{"formula": "LiS (lithium persulfide)", "sg": "Fmmm", "xc": "PBEsol", "remark": "doubtful", "length of lattice vector a [angstrom]": 6.238, "cell parameter along the b axis [angstrom]": 6.240}